Simulation summary

| formula | space group | case | functional | theoretical band gap Eg [eV] |
|---|---|---|---|---|
| SrO₄Cl₂ | Ccce, orthorhombic | two-dimensional crystal, 2L | HSE06+D3 | 4.61 |
| HfTaNiSi₂ | C2/m, monoclinic | (010) slab, film thickness 7.6 Å | PBEsol | 0.00 |